Computed values

the reaction CCCC* → 2 C2* on Sc/Si-terminated ScSi(010) (axes c < a < b) was studied in RPBE//rev-vdW-DF2 (remark: not checked against measurements), where its ΔE$_{rxn}$ (species adsorbed separately) equals -0.10 eV.

Zr on Al's site next to Zr on Al's site in α-Al2O3 in R-3c (in its lowest form at each charge) was studied in r²SCAN (remark: the supercell may bias an open shell's anisotropy; not checked against measurements), where its P$_{min}$ (q = -1, E$_{F}$ at VBM), lowest principal value of the elastic dipole tensor P$_{ij}$ (P > 0 for expansion) equals 31.4 eV, its median eigenvalue of P$_{ij}$ for q = -1 and E$_{F}$ = E$_{v}$ (positive = lattice expansion) equals 42.8 eV and its largest elastic dipole eigenvalue at charge -1, Fermi energy at the valence-band maximum (positive if the lattice expands) equals 54.3 eV.

An O atom (neighbours Ga at 1.79 Å (which has 4 O), Zn at 1.96 Å (4 O), Zn at 1.99 Å (4 O), Zn at 2.38 Å (5 O)) in amorphous Ga-Zn-O with Ga:Zn = 5:1 (undefected host, quenched structure no. 6, broadening width 1 eV, energies corrected to reproduce the experimental peak in ZnO) was studied in r²SCAN with a full core hole (remark: not checked against measurements; a learned potential made the glass), where its O K-edge peak absorption cross section (single peak) equals 1.12 Mb.

A substitutional Zn impurity at the Zr site in m-ZrO$_{2}$ (spin state with total moment 1 μB for defect charge -1 and 0 μB for defect charge -2) was studied in HSE (remark: one charge is never the lowest (negative U); such barriers missed their lab check, and real ones can be far lower), where its classical electron capture barrier at charge -1 from the configuration coordinate diagram equals 1.21 eV.

Within LDA on r²SCAN+rVV10 geometries, a vacancy of O at the 180° domain wall on (010) in polar orthorhombic (Pca21) HfO2 (with the tetragonal pattern kept and the polar layers in register, at -2% biaxial strain across the polar axis, charge +2, defect at (0.25, 0.75, 0.25) of the non-polar parent's cell, 3-fold O site, one defect per 52 Å² of wall, wall moving with oxygen staying in its cation tetrahedron) (remark: not checked against measurements; the periodic cell distorts the wall's potential step; the wall slides freely from some places; uncorrected for its images' field, which can attract the wall) is found to have an E$_{a}$ for domain-wall motion past the defect (overall, easy direction) of 0.948 eV and a largest overall uphill energy for the domain wall to get past the defect, harder of the two directions of 1.038 eV.

inward diffusion of F at the Cu(100) surface (the most weakly bound atom of an adsorbed layer of 5.1 F atoms/nm² (3 per cell), with the others left on the surface, from its most stable site on the surface to that 2.15 to 4.3 Å deep) was studied in r²SCAN+rVV10 on rescaled rev-vdW-DF2 geometries (remark: not checked against measurements; a lower route may have been missed; the saddle leads to a state with another adatom moved), where its effective barrier for the overall process, ZPE not included equals 3.41 eV.

Within r²SCAN+rVV10, the band of the antisymmetric Mo-F stretch of F bonded to Al and Mo (mixed with the motion of the slab's own bonds; 2 modes per cell) at the reacting site after the step MoF6 → MoF5* + F* on pristine Al(111) slab (computational cell 1.1 nm² in area) (remark: the product may have lower forms; less sure, as it couples to atoms that were held) is found to have a participation of the named motion in the band of 55 %.

Within r²SCAN on HSE06 geometries, the Al-Al pair (Al$_\text{Si}$–Al$_\text{Si}$) in Si$_{2}$N$_{2}$O in Cmc2$_{1}$ (charge +1, spin 3/2, about C1 symmetry, nucleus: N with 2 Si at 1.77 Å and 1 Al at 1.90 Å, 2.88 Å from the atom with the most spin) is found to have a C$_{Q}$(¹⁴N) of 3.53 MHz and a net spin within the atom's Voronoi cell of 0.640 electrons.

Within rev-vdW-DF2, the band of the torsion of OH bonded to Hf (mixed with the motion of the slab's own bonds; one mode per cell) at the reacting site after the step O-Hf(C5H5)2Cl* + H2O → O-Hf(C5H5)2(OH)* + HCl (earlier: HfCp2Cl2 binds at O-H and loses Cl as HCl) on alpha-cristobalite SiO$_{2}$ (101) surface carrying 4.9 × 10¹⁴ single silanols/cm² (computational cell 1.6 nm² in area) (remark: not checked against measurements; the product may have lower forms; less sure, as it couples to atoms that were held) is found to have an infrared band strength per cell for out-of-plane polarisation of 17 km/mol.

Within DD-PBE0 on HSE06 geometries, the Se-As pair (Se$_\text{Si}$–As$_\text{Si}$) in diamond cubic Si (charge 0, spin 1/2, about C3v symmetry, nucleus: Si with 4 Si at 2.34 to 2.36 Å, 5.8 Å from the atom with the most spin, mean of 3 alike) (remark: probably depends on the cell's size) is found to have a net spin within the atom's Voronoi cell of 0.005 electrons.

the gas-phase abstraction Rh(CH3NC(CH3)NCH3)(CO)$_{2}$ + F → Rh(CH$_{3}$NC(CH$_{3}$)NCH$_{2}$)(CO)$_{2}$ + HF (Me-amd: N,N'-dimethylacetamidinate) was studied in r²SCAN-D4//ωB97X-D3(BJ) (remark: the same calculation in ωB97M-V missed its lab check on activation energies; a lower saddle may exist), where its enthalpic barrier at 298 K from infinitely separated reactants along the doublet reaction path equals -168.0 kJ mol⁻¹.

Interstitial Al in wurtzite AlN in P63mc (charge +3, Cs symmetry, atom: the defect's Al, with 5 N and 5 Al as neighbours) was studied in r²SCAN, where its Einstein wavenumber ν̃_E in the stiffest direction with the remaining atoms held fixed equals 524 cm⁻¹, its ν̃_E (intermediate-stiffness axis, all other atoms fixed) equals 416 cm⁻¹ and its lowest principal Einstein frequency of the atom with the rest of the lattice held fixed equals 401 cm⁻¹.

Within HSE06-D3(BJ)//r²SCAN+rVV10, the etch step (*Ge)2(*GeI)GeI + Br(g) → (*Ge)2GeIBr + *GeI• (Br• breaking the Ge-Ge dimer bond) on I-terminated Ge(100)-(2×1), one I per dimer atom (periodic surface cell, 1.28 nm² in area) (remark: this method missed its lab check on barriers; a ligand bridges two atoms, which the equation doesn't show; its electronic state is in doubt; semilocal DFT tends to lower or remove radicals' barriers; the etchant has already bound at the start; the saddle may be that of another motion) is found to have a largest cumulative energy rise between any state and a later one on the reaction pathway of 0.22 eV.

Within rev-vdW-DF2, the band of the antisymmetric C-H stretch of CH3 bonded to three Mo (one mode per cell) at the reacting site before the step Me* → CH2* + H* (earlier: Me is adsorbed alone) on pristine Mo(110) slab (computational cell 1.1 nm² in area) is found to have a mean bond length ⟨r⟩ of the stretching bonds of 1.131 Å.

Ru thermal ALD on Ru(0001) with Ru(dmpd)2 as precursor and O$_{2}$ as co-reactant (doses: 10 Pa for 2 s then 100 Pa for 10 s, with 5 s purges, dmpd: 2,4-dimethylpentadienyl) was studied in a mean-field microkinetic model on RPBE//rev-vdW-DF2 (worse than guessing on published processes) (remark: this model missed its lab check; the model has no sink for the precursor's carbon, so any that stays limits growth; etching; that may be false, as this functional puts deposition too far uphill; etching may be this functional's error), where its net growth per cycle (GPC) of Ru at 400 °C equals -1.1 atoms/nm².

Within PBEsol on r²SCAN geometries, Zn on C's site in W2C in P-31m (the lowest of the inequivalent sites) (remark: not checked against measurements) is found to have a dissolution energy of Zn with bulk Zn and diamond as reference states of 4.35 eV.

the R3m phase of InGaZnO$_{4}$ with tantalum impurities occupying 6.25% of the zinc lattice sites (7.7×10²⁰ per cm³) (crystalline, Ga and Zn in distinct layers, ordered neutral dopants, lattice constants fixed at pristine r2SCAN values, dopant site symmetry m, SOC neglected) was studied in TASK on r²SCAN geometries (remark: not checked against measurements), where its E$_{F}$ − E$_{C}$ equals 1.613 eV.

indium replacing one titanium atom 1.0 Å below the silicon-terminated (021) face of C49-TiSi$_{2}$ (a shortest, c intermediate, b longest axis, In relaxes off-site) was studied in rev-vdW-DF2 (remark: this method missed its lab check on pure metals; the real surface would probably be partly covered by its own adatoms), where its In-on-Ti defect formation energy E$_{f}$ (chemical potentials: gas-phase InH$_{3}$ − 3/2 H$_{2}$ for In, elemental solid for Ti) equals -0.01 eV.

polar orthorhombic (Pca21) ZrO2 with N on 3.12% of the anion sites and Cl on 3.12% of the anion sites (stress-free, Zr32O60N2Cl2 cell, uniform polarization reversal with the polar and spacer layers swapping roles) was studied in r²SCAN+rVV10, where its transition-state cell volume normalized per cation site equals 35.39 Å^3 and its calculated E$_{gap}$ (at the transition state) equals 4.10 eV.

SiH$_{2}$Cl$_{2}$/m-WO$_{3}$(001) (clean surface) (adsorbed without dissociation, 0.92/nm²) was studied in r²SCAN+rVV10 (remark: at best metastable, as a reacted form is lower in r2SCAN+rVV10), where its minimum Cl-W distance between adsorbate Cl and surface W equals 2.98 Å, its largest change in Si-Cl bond length on adsorption equals 0.044 Å and its largest change in Si-H bond length on adsorption equals -0.006 Å.

A C atom (bonded to H and 2 C, and to Al and Ru of the surface; one of 2 alike) of intact adsorbed (benzene)(1,3-cyclohexadiene)ruthenium on bare RuAl(110) (coverage 1.00 per nm²) was studied in r²SCAN ΔSCF on r²SCAN+rVV10 geometries (remark: not checked against measurements; partly dissociated, with a bond stretched by over 18%; at best metastable, as a reacted form is lower), where its core-level C 1s binding-energy shift (relative to C bonded to H, 2 C and Ru in gaseous Ru(C6H6)(chd), a mean over 6 such atoms, after adding the adsorbate-free surface's work function) equals -1.06 eV, its initial-state part of the C 1s shift (relative to C bonded to H, 2 C and Ru in gaseous Ru(C6H6)(chd), a mean over 6 such atoms, after adding the adsorbate-free surface's work function) equals 1.35 eV and its final-state (screening) part of the C 1s shift (relative to C bonded to H, 2 C and Ru in gaseous Ru(C6H6)(chd), a mean over 6 such atoms, after adding the adsorbate-free surface's work function) equals -2.41 eV.

Within optB88-vdW on rev-vdW-DF2 geometries, an ordered monolayer of the amine C12H27N (R-NH2 → RNH2*, R = dodecyl) on clean (001) surface of tetragonal, β-Mo$_{2}$N-structured W$_{2}$N (remark: this kind of calculation missed its lab check) is found to have a molecular surface concentration (3.64 or 5.46, whichever has the lower energy per molecule) of 3.64 molecules/nm².

Within r²SCAN+rVV10 in VASP, Sn(NMe2)4 adsorbed on hydroxylated rutile SnO2(110), with 4.7 terminal OH and 4.7 bridging OH per nm² (adsorbed without dissociation, 0.78/nm²) (remark: not checked against measurements; depends on the slab's thickness; at best metastable, as a reacted form is lower in r2SCAN+rVV10) is found to have a ΔE$_{ads}$ (negative means binding) of -1.04 eV.

zinc-doped GaAlAs$_{2}$ (P-4m2) containing 6.8×10²⁰ cm⁻³ of substitutional Zn_Ga (6.25% of that sublattice) (long-range-ordered alloy, regularly spaced neutral dopants, constrained to the pristine r2SCAN cell, no SO coupling) was studied in TASK on r²SCAN geometries (remark: not checked against measurements), where its conduction valley offset ΔE$_{Γ}$ from the band edge (undoped host) equals 0.160 eV, its Γ-valley energy relative to the conduction band edge (doped minus undoped) equals 0.019 eV, its separation above the conduction band edge of the valley at 0.94 of the way from Γ to M, undoped host equals 0.352 eV and its change upon doping in the energy offset from the CBM of the conduction valley at fractional position 0.94 on the path from Γ to M equals -0.002 eV.